{"formula": "In2GaAl2Sb5", "sg": "Cm", "case": "neutral In-on-Al antisite (site 1 of 2), 30-atom cell, from the pure elements", "xc": "DFT (PBE)", "remark": "doubtful", "formation energy [eV]": 0.05}